Computed values

crystal  symmetry  theory  incompressibility [GPa]
AgBi6O4(AsO4)4  P-1  r2SCAN meta-GGA  60